ordered Sc0.5Al0.5N in P3m1 (at 16 GPa) was studied in HSE03, where its computed Eg (direct) equals 3.091 eV.
Ta2W3Nb in Cmm2 was studied in DFT-PBEsol, where its mean atomic volume equals 16.5 Å3/atom.
Within DFT-PBEsol, ZrGe2SiO8 in Cmmm is found to have a lattice constant a of 6.217 Å, a b lattice parameter of 6.422 Å, a unit-cell parameter c of 5.913 Å, a calculated density of 5.522 g/cc, an average distance from each atom to its closest neighbor of 1.867 Å and a minimum distance from Ge to its nearest neighbors of 1.902 Å.
Within MACE-MPA-0 (machine-learned potential), GeBiSbS4 in I-4m2 (at 6 GPa) is found to have a mean atomic volume of 22.1 Å3/atom.
Cr3MnSi4 in R3 was studied in LAK (remark: doubtful), where its maximum spin magnetic moment on a single atom equals 2.084 μB.
Within DFT (LDA), an isolated sheet of Zr2SnPtSe8 is found to have an E_vac − E_VBM of 5.61 eV.
RuCoPdSi6 in I4mm was studied in PET-OMat-S (machine-learned potential), where its formation energy from the elements equals -0.34 eV/atom.
Within PW91, Sr2GaAl2Ge in Pmm2 (remark: doubtful: it includes the strain energy of another functional's geometry) is found to have a formation energy from the elements of -0.53 eV/atom.
Within DFT-PBEsol, ZnNi3O4 in R-3m (-1% biaxial strain in the (0001) plane) is found to have a lattice constant a of 5.832 Å, a unit-cell parameter c of 7.272 Å, a calculated density of 7.105 g/cc, an average distance from each atom to its closest neighbor of 2.074 Å, a minimum distance from Ni to its nearest neighbors of 2.074 Å and a maximum distance from Ni to its first-shell neighbors of 2.074 Å.
Within DFT-PBE, MgCdSiGeO6 in R3 (remark: doubtful: it includes the strain energy of another functional's geometry) is found to have a formation energy from the elements of -1.89 eV/atom.
Within DFT-PBEsol, Au4C3 in R-3m is found to have a mean atomic volume of 14.1 Å3/atom.
Ag6TiCr2F18 in P-3m1 was studied in DFT (r2SCAN), where its maximum spin magnetic moment on a single atom equals 2.720 μB.
Within SevenNet-l3i5 (machine-learned potential), LiPd in R-3m is found to have a formation energy from the elements of -0.44 eV/atom.
ZrSiO4 in I-4m2 was studied in DFT-PBEsol, where its formation energy from the elements equals -2.98 eV/atom. In the lab, ZrSiO4 (phase not stated) shows a formation enthalpy of -2033.4 kJ/mol (298 K).
FeCoB in Ima2 (-1% biaxial strain in the (001) plane) was studied in DFT-PBE, where its magnetization M equals 1.03 Bohr magnetons per atom.
Within DFT-PBEsol, V3Mn3Sn2 in P-6m2 is found to have a mean atomic volume of 14.1 Å3/atom.
Within DFT (r2SCAN), InGa2AlSb4 in Pmm2 (-1% uniaxial strain along [100]) is found to have a maximum distance from In to its first-shell neighbors of 2.800 Å and a mean lateral strain ε_lat of 0.234 %.
Within DFT-PBEsol, W3Ag in P2/m (+3% biaxial strain in the (010) plane, other dimensions held) is found to have a computed E_gap of 0.00 eV.
ScSbSe2Te in R3m was studied in PET-OMat-S+D3(BJ) (machine-learned potential) (remark: without LO-TO splitting), where its highest phonon wavenumber at q = 0 (without LO–TO splitting) equals 249 cm⁻¹.
Within DFT-PBEsol, Co2NiPt2CuAl6 in Pmm2 (+2.4% uniaxial strain along [001], other dimensions held) is found to have an average distance from each atom to its closest neighbor of 2.527 Å, a minimum distance from Co to its nearest neighbors of 2.478 Å and a maximum distance from Co to its first-shell neighbors of 2.556 Å.
Within MACE-MPA-0 (machine-learned potential), In2AlNAs2 in P3m1 is found to have a lowest q = 0 optical phonon frequency ν_opt (minus sign if imaginary) of 50.45 cm⁻¹.
Zr2TiSiO8 in Cmm2 was studied in RPBE (remark: doubtful: it includes the strain energy of another functional's geometry), where its formation energy from the elements equals -2.84 eV/atom.
K3Au3Sb2 in R-3m was studied in HSE06@PBE, where its computed E_gap equals 1.48 eV.
An isolated sheet of Sn3ZnO4 was studied in DFT-PBEsol (remark: doubtful), where its E_vac − E_VBM equals 5.38 eV.
ordered Mg2Sn0.5Si0.5O4 in P3m1 was studied in MACE-MPA-0 (machine-learned potential), where its lowest q = 0 optical phonon frequency ν_opt (minus sign if imaginary) equals 94.79 cm⁻¹.
Within HSE06@PBE, Na2Si2O5 in Ccc2 is found to have a computed E_gap of 6.09 eV.
MoPdGe in P4/nmm was studied in PW91, where its formation energy from the elements equals -0.08 eV/atom.
Within DFT (r2SCAN), Cr2BiCo3O8 in R-3m is found to have a magnetization M of 0.29 Bohr magnetons per atom.
Within DFT (LDA), cubic TlCaF3 is found to have a mean atomic volume of 16.4 Å3/atom.
Within PET-OMat-S (machine-learned potential), V3BiSb in R-3m (+0.5% biaxial strain in the (0001) plane) is found to have a mean atomic volume of 18.5 Å3/atom.
CuBiO3 in R-3c (at 6 GPa) was studied in PBE+D3 (remark: doubtful), where its mean density of states in a window of roughly ±0.2 eV centred on EF equals 0.345 states/eV per atom.
ordered Ta0.4Nb0.6N in P-6m2 was studied in DFT-PBEsol (remark: doubtful), where its mean density of states in a window of roughly ±0.2 eV centred on EF equals 0.081 states/eV per atom.